Calculated properties

[B3LYP-D4/C-PCM] the third intermediate in the aqueous cleavage of the Ge-N bond of GeF3-NHGe(OH)3 (a cluster model of the oxidised surface of a nitride of Ge) by H3PO4, 3 further explicit waters, etchant at 1 mol/L, associative path; at this point: adduct: r(Ge–N_leaving) = 2.019 angstrom